Task: estimate the PBE result for monoclinic K2Li3GaO4 (P2_1/c, no. 14) (+0.8% biaxial strain parallel to (001)).
Answer: unit-cell edge length a 5.637 Å, b-axis length 8.980 Å, c 11.01 Å, mass per unit volume 2.985 g/cm³, average distance from each atom to its closest neighbor 2.078 Å and minimum first-shell coordination distance d_min of K 2.731 Å